Calculated properties

the reaction TiF4(g) + 11/4 Si3H8(g) → TiSi2(s) + 1/2 SiF2(g) + 3 SiH3F(g) + H2(g) + 11/4 SiH4(g) was studied in ωB97M(2) with measured sublimation enthalpies and rev-vdW-DF2's formation energy of the solid (remark: the same calculation in ωB97M-V missed its lab check), where its reaction enthalpy ΔH at T = 298 K equals -1.82 eV.

*CH3CH2I → *CH2CH2I + *H on (CH3)3CN*-precovered Mo(110), 2.9 (CH3)3CN* nm⁻² (lateral cell area: 1.75 nm²) was studied in harmonic transition-state theory on optB88-vdW//rev-vdW-DF2 (remark: the same calculation in rev-vdW-DF2 missed its lab check on clean surfaces' barriers; an adsorbed state may be short-lived; the barrier may be too high, as the path starts above the reactants' lowest state; the path may rise further; only an estimate, as no saddle converged; further bonds break past the saddle), where its log10 of the reverse rate constant in s⁻¹ at 300 °C, per site at unit coverages equals 3.9.